Task: estimate the PET-OMat-S (machine-learned potential) result for Sn2VTe4 (space group P-1).
Answer: bulk modulus 40 GPa

Task: estimate the LAK result for CoReO4 (space group Cmmm).
Answer: calculated band gap 0.00 eV

Q: What does v2-sregTM give for La6CoSn2 (space group P-62m)?
A: The density of states within about 0.2 eV of the Fermi level is 1.373 states/eV per atom.

Q: What does r2SCAN meta-GGA give for BiGaSeO6 (space group P312)?
A: The hole mass (harmonic mean over directions) is 0.574 m_e, the shear modulus (Hill average) is 72.07 GPa, the Young's modulus (Hill average) is 188.1 GPa, the elastic constant C11 is 294.6 GPa, the elastic constant C12 is 139.6 GPa and the elastic constant C13 is 99.56 GPa.

Q: What does MACE-MPA-0 (machine-learned potential) give for TmAgTe2 (space group R-3m)?
A: The bulk modulus is 44 GPa.

Task: estimate the PET-OMAD-S (machine-learned potential) result for WC-type RuB (uniaxial strain ∥ [11-20]: -1.6%).
Answer: volume 9.8 Å³ per atom

Q: What does DFT (PBEsol) give for Ir4NiCu (space group P3m1) (on the lattice of Co4NiCu)?
A: The density of states within about 0.2 eV of the Fermi level is 0.924 states/eV per atom.

Q: What does TM give for Sc4SiGe3 (space group Cm) (chemically ordered, Cm)?
A: The density of states within about 0.4 eV of the Fermi level is 0.505 states/eV per atom.